Compound; Space group; System; experimental value; Theory; Remark; Result
IrPdSi4; R-3m; at 2 GPa; -; PBE; -; N(E) within ~0.2 eV of E_F 0.215 states/eV per atom
Y2PdZnSn4; P4/mmm; with the lattice vectors of Y2PdCdSn4; -; PBE; -; N(E) within ~0.2 eV of E_F 0.440 states/eV per atom
InAgSi2O6; I-42m; -; -; SevenNet-0 (machine-learned potential); -; V/N 9.4 Å3/atom
ZrSeTe; -; sheet, +2% biaxial strain in its plane; -; MS2; -; computed bandgap 0.16 eV
NbO2; -; 2D sheet; -; PBE; -; "average distance from each atom to its closest neighbor 2.082 Å; thickness t measured between outermost atomic centres 2.354 Å; lattice constant a 2.976 Å; average of the 3 shortest interatomic distances from the O site 2.082 Å"
NiSi; P213; with the lattice vectors of IrSi; -; PBE; -; frequency of the lowest Γ-point optical mode (negative values denote imaginary frequencies) 72.80 1/cm
Mo3Fe3Sn2; Amm2; uniaxial strain ∥ [001]: +2.4%; -; PBEsol; -; magnetization M 0.87 μ_B/atom
HfMoN2; P-3m1; -; -; PBE; doubtful; average of the 6 shortest interatomic distances from the Hf site 2.272 Å
Pb2TiHfO6; Pmm2; -3% biaxial strain in the (001) plane, other dimensions held; -; LDA; doubtful; electron effective mass m* 0.90 mₑ
Ga3Al2As5; R3m; -; -; PET-OMat-S (machine-learned potential); -; V/N 23.7 Å3/atom
LaNiGa2; Cmmm; at a pressure of 12 GPa; -; LDA (VWN); -; N(E) within ~0.2 eV of E_F 0.694 states/eV per atom
FeCl2; R-3m; -0.75% (0001) biaxial strain; unstrained FeCl2 (hexagonal, R-3m): ordered moment 4.4 μB (for Fe, neutron diffraction); rev-vdW-DF2; -; "N(E) within ~0.2 eV of E_F 0.777 states/eV per atom; Fermi-surface average of v_F 1.550 10⁵ m/s; electron spin polarization in an energy window around E_F -100 %; largest on-site spin moment 3.493 Bohr magnetons; strain-induced change in total energy 0.780 meV/atom; average in-plane normal stress (+ tensile, − compressive) -0.687 GPa"
LiPbBi; F-43m; -; -; MACE-MPA-0 (machine-learned potential); -; frequency of the lowest Γ-point optical mode (negative values denote imaginary frequencies) 85.61 1/cm
wurtzite AlN; P63mc; -; band gap 6.2 eV (wurtzite, 300 K, direct); GW (G₀W₀@PBE); -; computed smallest direct gap 5.781 eV
In2GaYN4; Pm; -; -; GLLB-SC; -; computed bandgap 1.67 eV
HfZr2SnS8; I-4; -; -; PBE; -; electron effective mass m* 0.53 mₑ